First-principles data

DFT-HSE06 predicts that Cu4PdSr [P-6m2] (-0.75% biaxial strain in the (0001) plane) has a density of states within about 0.2 eV of the Fermi level of 0.227 states/eV per atom.